Simulation summary

With RPBE + defect scattering theory, we obtain for off-center N on the Rh site in RhAl (Pm3̄m, No. 221) (remark: not checked against measurements) a residual resistivity in the dilute limit of 18.1 μΩ cm per at.%.
Calculations on Ta on Ni's site in NiAl (Pm-3m) with optB86b-vdW on r²SCAN geometries (remark: not checked against measurements) yield a solution energy (against bulk Ta and bulk Ni) of 2.88 eV.
With r²SCAN, we obtain for a Zn atom (bonded to 4 O; 3.41 Å from the defect) at an O vacancy holding one H (charge +1; as H on metal; the missing O was bonded to 2 In and 1 Zn; nearest metals Zn at 1.9 Å, In at 1.9 Å, In at 2.1 Å, Zn at 3.4 Å and Zn at 3.5 Å) in amorphous In-Zn oxide (In:Zn = 1:1) (remark: such values missed their lab check; a learned potential made the glass) a quadrupole coupling C_Q of ⁶⁷Zn of 19.9 MHz and a field-gradient asymmetry η of 0.78.
Calculations on the reaction Al-O + H2O → Al-OH + H-O of one molecule with one Al-O bond in Al₂O₃ (amorphous) (via the lowest-energy TS located among the bonds studied) with r²SCAN on r²SCAN+rVV10 geometries (remark: barely checked against measurements; a learned potential made the glass; probably about 0.2 eV too low, to judge by coupled cluster on molecules; the search is unsure in glasses with a metal) yield an activation barrier (from the molecule's lowest state beside the bond) of 0.11 eV.
Calculations on a C atom (in C4H12N, which has no bond to the surface; bonded to 2 H and 2 C; one of 2 alike) of reacted BuNH2 (turned into C4H12N (with H from the slab, with no bond to the surface)) on anatase TiO₂(001) hydroxylated to 4.7 terminal OH groups/nm² (adsorbed at a surface density of 0.78 × 10¹⁴ per cm²) with r²SCAN ΔSCF on r²SCAN+rVV10 geometries (remark: not checked against measurements; the real surface's full reconstruction is left out; other products may be lower) yield a core-level C 1s binding-energy shift (relative to C bonded to 2 H and 2 C in gaseous BuNH2, 1.52 and 1.52 Å from its heavy neighbours) of 0.04 eV, an initial-state part of the C 1s shift (relative to C bonded to 2 H and 2 C in gaseous BuNH2, 1.52 and 1.52 Å from its heavy neighbours) of 1.04 eV and a final-state (screening) part of the C 1s shift (relative to C bonded to 2 H and 2 C in gaseous BuNH2, 1.52 and 1.52 Å from its heavy neighbours) of -1.00 eV.
With B2GP-PLYP-D3(BJ)//ωB97X-D3(BJ), we obtain for gaseous W(C6H6)2 (name: bis(benzene)tungsten) (remark: not checked against measurements) a vertical ionization energy of 5.34 eV and an adiabatic ionization energy of 5.40 eV.
Calculations on titanium-doped Hf₀.₅Zr₀.₅O₂, antipolar orthorhombic phase (Pbca), dopant concentration 6.25% of cation sites (fully relaxed Hf₁₅Zr₁₅Ti₂O₆₄ supercell, one special quasi-random structure) with DFT-LDA (remark: not checked against measurements) yield an energy relative to the polar Pca21 phase of -14.1 meV per formula unit.
Calculations on 5-atom gold cluster on the (110) surface of tantalum (lowest-energy structure found, unreacted with the surface) with GGA-PBEsol (remark: the same calculation in r2SCAN+rVV10 missed its lab check) yield a binding energy per atom against isolated adatoms (positive if bound) of 0.02 eV, an energy to detach one atom as an isolated adatom of 0.04 eV, an energy per atom relative to the bulk metal of -0.87 eV, a binding energy per atom against free atoms (positive if bound) of 4.60 eV and an energy to split into adsorbed clusters of 3 and 2 atoms of 0.13 eV.
Calculations on Mn on Ta's site in B-Ta2O5 (C2/c) with r²SCAN yield a Bader charge of the Mn atom (defect charge +2) of 2.15 e, a Bader charge of the Mn atom (defect charge +1) of 2.07 e, a Bader charge of the Mn atom (defect charge 0) of 2.07 e, a Bader charge of the Mn atom (defect charge -1) of 2.05 e, a Bader charge of the Mn atom (defect charge -2) of 1.90 e and a Bader charge of the Mn atom (defect charge -3) of 1.62 e.
Calculations on a Sn dopant on an In site in zinc-blende InP (q = +1, n_def = 1 × 10²⁰ cm⁻³, no scattering by free carriers) with HSE06 (partly with r²SCAN force constants) + T-matrix and Boltzmann transport (remark: the same calculation in r2SCAN missed its lab check on dopants that give free carriers; the defect's scattering is probably a little low) yield a reduction of the lattice thermal conductivity at 300 K of 16 % and an added thermal resistivity at 300 K of 2.7 m K/kW.
With PBE0-D3(BJ)//ωB97X-D3(BJ), we obtain for the gas-phase ion-pair formation e⁻ + BMeF2 → BMeF⁺ + F⁻ + e⁻ (remark: not checked against measurements) a thermochemical threshold energy at 0 K of 10.98 eV.
Calculations on the elementary step CHC(CF₃)O* + * → CC(CF₃)O* + H* on Ru(0001) with r²SCAN+rVV10//rev-vdW-DF2 (remark: the same calculation in rev-vdW-DF2 missed its lab check) yield an activation barrier from the adsorbed reactant of 0.46 eV.
Calculations on the conversion of [NbO(OH)₄(H₂O)]⁻ to [NbOCl(OH)₃(H₂O)]⁻ in water that consumes one Cl⁻ and one H⁺ and releases one H₂O with ωB97M-V/C-PCM//B3LYP-D4 with no outer waters and a literature proton hydration energy (remark: not checked against measurements, and ωB97M-V/SMD's mean absolute error on binding constants is 8.1 log units) yield a log10 of the equilibrium constant at 25 °C of 8.7.
Calculations on the gas-phase dissociative electron attachment e⁻ + Mo(EtCp)(CO) → Mo(EtCp)⁻ + CO with PBE0-D3(BJ)//ωB97X-D3(BJ) (remark: not checked against measurements) yield a thermochemical threshold energy at 0 K of 1.49 eV.
With PBE0-D3(BJ)//ωB97X-D3(BJ), we obtain for the gas-phase dissociation SiMe3(vinyl) → SiMe2(vinyl) + CH3 (remark: not checked against measurements) a bond dissociation energy at 0 K of 3.69 eV.
Calculations on the cleavage of the Si–N bond of the silicon nitride cluster model Si(NH₂)₃-NHSiF₃ by H₃PO₄ in aqueous solution (3 additional explicit water molecules, 1 M etchant, associative mechanism) with PBE0-D3(BJ)/SMD//B3LYP-D4 (remark: this method missed its lab check) yield a Gibbs energy of the third intermediate relative to the separated reactants (adduct, 25 °C) of -13.5 kJ/mol, a Gibbs energy of the fourth transition state relative to the separated reactants (Si-N breaks, 25 °C) of -10.3 kJ/mol and a Gibbs energy of the product complex relative to the separated reactants (25 °C) of -56.5 kJ/mol.
With rev-vdW-DF2 with HSE06 band edges, we obtain for a H dopant on an O site in trigonal YOF (atoms exchanged with reservoirs of the pure elements) (remark: not checked against measurements) a formation energy with Fermi level in mid gap of 4.20 eV and a most stable charge with Fermi level in mid gap of 1 e.
Calculations on an O vacancy (charge +1; the missing O was bonded to 2 Ga and 1 Zn; nearest metals Ga at 1.8 Å, Zn at 2.1 Å, Ga at 2.6 Å, Zn at 3.2 Å and Ga at 3.5 Å) in a-GaZnO (Ga:Zn = 1:1) with r²SCAN (remark: not checked against measurements; a learned potential made the glass; this form is never the stable one in HSE06) yield a standard deviation of the whole ESR pattern from In, Ga and H hyperfine splittings of 90.9 mT, a standard deviation of the whole ESR pattern from In, Ga and H hyperfine splittings (without the nucleus that adds most) of 4.1 mT and a participation ratio of the spin (as a share of a cell of about 160 atoms) of 0.033.
With ωB97M-V//ωB97X-D3(BJ), we obtain for the gas-phase dissociation W(OH)2⁻ → W(OH) + OH⁻ (remark: not checked against measurements; a ground state's spin is unsure) a dissociation energy at 0 K of 4.09 eV.
With r²SCAN+rVV10, we obtain for AlCl₃ adsorbed on amorphous Si₃N₄ with 4.3 F and 4.3 NH per nm² (non-dissociative adsorption, θ = 0.86 nm⁻²) (remark: one small patch, and a learned potential made the glass; the surface is metastable, as it has a lower form) a deformation energy of the surface of 0.44 eV, a deformation energy of the adsorbate of 0.45 eV, an interaction energy of the deformed adsorbate and surface of -2.64 eV, a nonlocal dispersion term of the adsorption energy of -0.33 eV, a zero-point energy change on adsorption of 0.03 eV and a highest harmonic wavenumber of the adsorbate of 561 cm-1.
With r²SCAN, we obtain for tetragonal (P42/nmc) HfO2 with Si on 12.5% of the cation sites, with the dopants filling adjacent cation planes in turn, normal to the polar phase's b axis (stress-free, Hf28Si4O64 cell) (remark: not checked against measurements) a computed band gap (counting any defect levels) of 4.87 eV.
With PBEsol + Boltzmann transport with a constant relaxation time, we obtain for NbRh (P2/m, No. 10) (r²SCAN geometry, b < a < c setting) (remark: the same calculation in r2SCAN missed its lab check on Hall coefficients for a constant mean free path; the lattice has imaginary phonons at 295 K in one or more functionals) an ordinary weak-field Hall coefficient at 295 K (negative if electron-like) (averaged over directions) of 1.26 ×10⁻¹⁰ m³/C.
Calculations on As on O's site in monoclinic HfO2 (P21/c) (on the O site with 4 Hf neighbours at a mean 2.20 Å, net spin 1 μB at charge +4 and 0 μB at charge +3) with HISS (remark: it has rearranged away from the named sites; one charge is never the lowest (negative U); an unsure charge correction; such values missed their lab check) yield a vertical emission energy if radiative (electron capture at charge +4) of 3.61 eV and a vertical photoionization energy (electron release from charge +3) of 5.58 eV.
Calculations on the reaction O-H* + Mo(NtBu)2(NMe2)2 → O-Mo(NtBu)2(NMe2)* + HNMe2 (Mo(NtBu)2(NMe2)2 = bis(tert-butylimido)bis(dimethylamido)molybdenum) at a full inhibitor layer of acetic acid (bound by AcOH + OH* → C2H3O2* + H2O; 3.4 per nm²), less one molecule per cell, on a-SiO₂ with an OH site density of 4.1 sites/nm² (1.45 nm² periodic slab model) with optB88-vdW//r²SCAN+rVV10 (remark: not checked against measurements; one patch of a glass that a learned potential made; the separated products may be too high; the slab has a lower form) yield a reaction energy (from the separated reactants to the separated products) of -1.17 eV.